DFT results

ZrIn2Ga [I4/mmm, tetragonal]; r²SCAN; volume 21 Å^3/atom
rock-salt BaO [Fm-3m], at 1 GPa; rigid-ion Morse (force field); volume 20 Å^3/atom
BaPbI [R-3m, rhombohedral]; r2SCAN+D3(BJ); volume 44 Å^3/atom
AuLiCuPSe4 [I-4, tetragonal]; optB88-vdW; volume 23 Å^3/atom
Mo3PtS7Te [P3m1, trigonal]; rVV10; volume 20 Å^3/atom
PbSe2 [I4/mcm, tetragonal], +1.5% isotropic strain within the (001) plane; PET-MAD-S 1.6 (machine-learned potential); volume 28 Å^3/atom
PdNiAuIn [Pmmm, orthorhombic]; HSE03; volume 16 Å^3/atom
InAl3P2Sb2 [Cm], -2% biaxial strain in the (001) plane; SevenNet-0 (machine-learned potential); volume 26 Å^3/atom
La2Fe2Al2C [C2/m, monoclinic], +0.8% isotropic strain within the (001) plane; LDA; volume 18 Å^3/atom
ScInO3 [Pnma, orthorhombic]; SevenNet-0+D3(BJ) (machine-learned potential); volume 12 Å^3/atom
ordered Mg0.25Cd0.5Hg0.25S0.5Se0.5 [Pm, monoclinic]; PBEsol; volume 26 Å^3/atom
InGa3Sb2As2 [Amm2]; OFR2; volume 27 Å^3/atom